Computed values

Task: estimate the DFT-PBEsol result for orthorhombic Ca₃Mg₄Ag₂La₃ (space group Imm2, No. 44).
Answer: mean bond length at the Ag site for 8-fold coordination 3.286 Å